hexagonal Pd2Si [P-62m], Mn diffusing by the vacancy mechanism, Pd sublattice, paired with V_Pd, rich limits at the elemental references or the onset of spontaneous vacancy formation, other compounds not considered; DFT-r2SCAN (remark: this method missed its lab check; diffusion in real samples may be far faster); activation energy of diffusion with equilibrium vacancies (Pd-rich) 2.68 eV; activation energy of diffusion with equilibrium vacancies (Si-rich) 1.64 eV
cubic RuTi [Pm-3m], Cd diffusing by the vacancy mechanism, Ru sublattice, paired with V_Ru, rich limits at the elemental references or the onset of spontaneous vacancy formation, other compounds not considered; optB86b-vdW on r2SCAN geometries (remark: the same calculation in r2SCAN missed its lab check; an upper bound; diffusion in real samples may be far faster); activation energy of diffusion with equilibrium vacancies (Ru-rich) 6.47 eV; activation energy of diffusion with equilibrium vacancies (Ti-rich) 4.94 eV
cubic HfC [Fm-3m], Sb diffusing by the vacancy mechanism, C sublattice, paired with V_C, rich limits at the elemental references or the onset of spontaneous vacancy formation, other compounds not considered; DFT-r2SCAN (remark: this method missed its lab check; diffusion in real samples may be far faster); activation energy of diffusion with equilibrium vacancies (Hf-rich) 3.83 eV; activation energy of diffusion with equilibrium vacancies (C-rich) 5.27 eV
orthorhombic RhSi [Pnma], Ti diffusing by the vacancy mechanism, at a Rh lattice site with a paired Rh vacancy, cell axes ordered b < a < c, rich limits bounded by the pure elements or by spontaneously forming vacancies, no competing compounds included; DFT-r2SCAN (remark: this method missed its lab check; an upper bound; diffusion in real samples may be far faster); activation energy of diffusion with equilibrium vacancies (Rh-rich) 5.53 eV; activation energy of diffusion with equilibrium vacancies (Si-rich) 3.84 eV
cubic Al [Fm-3m], Sb diffusing by the vacancy mechanism, on the Al sublattice, in a pair with one Al vacancy; PBEsol on r2SCAN geometries (remark: the same calculation in r2SCAN missed its lab check on differences between solutes); activation energy of diffusion with equilibrium vacancies 1.03 eV; activation energy of diffusion at a fixed vacancy concentration 0.34 eV
tetragonal Ru2Al3 [I4/mmm], Ir diffusing by the vacancy mechanism, Ru sublattice, paired with V_Ru, rich limits at the elemental references or the onset of spontaneous vacancy formation, other compounds not considered; RPBE on r2SCAN geometries (remark: the same calculation in r2SCAN missed its lab check; diffusion in real samples may be far faster); activation energy of diffusion with equilibrium vacancies (Ru-rich) 5.48 eV; activation energy of diffusion with equilibrium vacancies (Al-rich) 3.80 eV
NbAl3 [I4/mmm], Re migration by the vacancy mechanism, starting from Re on Al's site and a vacancy of Al, whose lowest pair has Re moved to Nb's site, rich limits set by the pure elements or spontaneous vacancies, ignoring other compounds; optB86b-vdW on r2SCAN geometries (remark: the same calculation in r2SCAN missed its lab check; an upper bound; diffusion in real samples may be far faster); activation energy of diffusion with equilibrium vacancies (Nb-rich) 2.30 eV; activation energy of diffusion with equilibrium vacancies (Al-rich) 2.86 eV
NiAl [Pm-3m], Sb migration by the vacancy mechanism, starting from Sb on Ni's site and a vacancy of Ni, whose lowest pair has Sb moved to Al's site, rich limits set by the pure elements or spontaneous vacancies, ignoring other compounds; RPBE on r2SCAN geometries (remark: the same calculation in r2SCAN missed its lab check; may not be converged with the cell's size; an upper bound; diffusion in real samples may be far faster); activation energy of diffusion with equilibrium vacancies (Ni-rich) 2.71 eV; activation energy of diffusion with equilibrium vacancies (Al-rich) 1.67 eV
tetragonal Ti2CN [I4_1/amd], K diffusing by the vacancy mechanism, ordered alloy, substitutional on the Ti site, paired with a Ti vacancy; RPBE on r2SCAN geometries (remark: the same calculation in r2SCAN missed its lab check; diffusion in real samples may be far faster); activation energy of diffusion with equilibrium vacancies (against bulk Ti) 8.94 eV
tetragonal Ti2N [P4_2/mnm], Fe diffusing by the vacancy mechanism, Ti sublattice, paired with V_Ti, rich limits at the elemental references or the onset of spontaneous vacancy formation, other compounds not considered; PBEsol on r2SCAN geometries (remark: the same calculation in r2SCAN missed its lab check; diffusion in real samples may be far faster); activation energy of diffusion with equilibrium vacancies (Ti-rich) 5.96 eV; activation energy of diffusion with equilibrium vacancies (N-rich) 3.75 eV
IrO2 [P42/mnm], Os migration by the vacancy mechanism, on Ir's site, paired with a vacancy of Ir, rich limits set by the pure elements or spontaneous vacancies, ignoring other compounds; optB86b-vdW on r2SCAN geometries (remark: the same calculation in r2SCAN missed its lab check; diffusion in real samples may be far faster); activation energy of diffusion with equilibrium vacancies (Ir-rich) 7.59 eV; activation energy of diffusion with equilibrium vacancies (O-rich) 4.75 eV
hexagonal TaN [P-62m], Be diffusing by the vacancy mechanism, Ta sublattice, paired with V_Ta, rich limits at the elemental references or the onset of spontaneous vacancy formation, other compounds not considered; PBEsol on r2SCAN geometries (remark: the same calculation in r2SCAN missed its lab check; may not be converged with the cell's size; diffusion in real samples may be far faster); activation energy of diffusion with equilibrium vacancies (Ta-rich) 6.99 eV; activation energy of diffusion with equilibrium vacancies (N-rich) 4.30 eV
TiSi2 [Cmcm], Sc migration by the vacancy mechanism, on Ti's site, paired with a vacancy of Ti, axes a < c < b, rich limits set by the pure elements or spontaneous vacancies, ignoring other compounds; optB86b-vdW on r2SCAN geometries (remark: the same calculation in r2SCAN missed its lab check; an upper bound; diffusion in real samples may be far faster); activation energy of diffusion with equilibrium vacancies (Ti-rich) 7.72 eV; activation energy of diffusion with equilibrium vacancies (Si-rich) 6.02 eV
hexagonal V2AlC [P6_3/mmc], Ni diffusing by the vacancy mechanism, on the Al sublattice, in a pair with one Al vacancy; optB86b-vdW on r2SCAN geometries (remark: the same calculation in r2SCAN missed its lab check; diffusion in real samples may be far faster); activation energy of diffusion with equilibrium vacancies (against bulk Al) 3.77 eV
hexagonal NbSi2 [P6_222], Ta diffusing by the vacancy mechanism, Nb sublattice, paired with V_Nb, rich limits at the elemental references or the onset of spontaneous vacancy formation, other compounds not considered; DFT-r2SCAN (remark: this method missed its lab check; an upper bound; diffusion in real samples may be far faster); activation energy of diffusion with equilibrium vacancies (Nb-rich) 9.01 eV; activation energy of diffusion with equilibrium vacancies (Si-rich) 7.41 eV
hexagonal Os [P6_3/mmc], Fe diffusing by the vacancy mechanism, on the Os sublattice, in a pair with one Os vacancy; PBEsol on r2SCAN geometries (remark: the same calculation in r2SCAN missed its lab check on differences between solutes); activation energy of diffusion with equilibrium vacancies 6.39 eV; activation energy of diffusion at a fixed vacancy concentration 2.91 eV